## AgCuNiSn [Pmn21], (100) surface, 4.3 Å film
PBEsol results
vacuum work function: 4.4 eV

## Cd2AsCl (11-20) surface [R3m], t_film = 4.4 Å
PET-OMat-S (machine-learned potential) results
surface energy σ: 0.1 J m-2